{"compound": "amorphous-phase InGaZnO4", "system": "Zn atom (bonded to 5 O at 1.91 to 2.13 Å), pristine structure from quench run 6", "method": "r2SCAN with semicore states", "remark": "such values missed their lab check; a learned potential made the glass", "⁶⁷Zn C_Q [MHz]": 19.7}
{"compound": "single Cu_Si defect 1.9 Å beneath the Si-terminated TaSi2(10-12) surface", "method": "rev-vdW-DF2", "remark": "this method missed its lab check on pure metals", "substitution energy of Cu for Si relative to bulk Cu and bulk Si [eV]": 1.40, "impurity segregation energy, E(this site) − E(same site type 4.2 Å deep) [eV]": 0.12}
{"compound": "aqueous H3PO2", "system": "singlet, protonated at O; ligand, in any protonation state: hypophosphite", "method": "B3LYP-D4/C-PCM with 12 explicit outer waters", "mean count of donated hydrogen bonds to outer-sphere water": 1, "average number of HBs accepted from the outer solvating waters": 4}
{"compound": "TiN(111) having a complete layer of O at the next N positions with H on one O in three, as against amorphous HfO2 with 6.7 OH/nm²", "system": "initial uptake of tetrakis(dimethylamido)hafnium with no inhibitor, precursor pressure of 10 Pa", "method": "transition-state theory on optB88-vdW//r2SCAN+rVV10 (no better than guessing on published processes)", "remark": "r2SCAN+rVV10 missed its lab check on sticking probabilities; first steps on ideal surfaces, not a film's selectivity; one patch of a glass that a learned potential made; this approach missed its lab check on selectivity; uptake on oxidised TiN may be too high", "orders of magnitude in uptake-rate ratio, oxidized TiN over HfO2, at 150 °C": 0.0, "orders of magnitude in uptake-rate ratio, oxidized TiN over HfO2, at 250 °C": 0.0, "orders of magnitude in uptake-rate ratio, oxidized TiN over HfO2, at 350 °C": 0.0}
{"compound": "gas-phase fragmentation of Si(OSiH3) into atomic silicon and SiH3O", "method": "CCSD(T)//ωB97X-D3(BJ)", "remark": "not checked against measurements", "BDE(0 K) [eV]": 5.23}
{"compound": "wurtzite zinc monoxide", "space_group": "P63mc, hexagonal", "system": "Ir_Zn defect, using elemental reference phases for the atomic chemical potentials", "method": "HSE", "remark": "a hybrid suits this metal reservoir poorly; not checked against measurements", "ΔH_f (E_F = E_VBM + E_g/2) [eV]": 4.36, "thermodynamically stable charge state at E_F = E_VBM + E_g/2 [e]": 2, "formation energy (charge +3, Fermi level at VBM) [eV]": 1.08, "formation energy (charge +2, Fermi level at VBM) [eV]": 1.82, "formation energy (charge +1, Fermi level at VBM) [eV]": 3.35, "formation energy (charge 0, Fermi level at VBM) [eV]": 5.64}
{"compound": "neutral Xe atom interacting with a neutral Lu atom in vacuum", "system": "for the lowest-energy unrestricted determinant found", "method": "scalar-relativistic r2SCAN", "excess of α over β electrons at an interatomic distance of 0.5 Å": 1, "excess of α over β electrons at an interatomic distance of 0.6 Å": 1, "excess of α over β electrons at an interatomic distance of 0.7 Å": 1, "excess of α over β electrons at an interatomic distance of 0.8 Å": 1, "excess of α over β electrons at an interatomic distance of 0.9 Å": 1, "excess of α over β electrons at an interatomic distance of 1 Å": 1}
{"compound": "perovskite compound SrTiO3", "system": "(111) thin film commensurately strained to CaRuO3, film space group P-1", "method": "GGA-PBEsol", "remark": "not checked against measurements", "calculated energy gap [eV]": 1.98}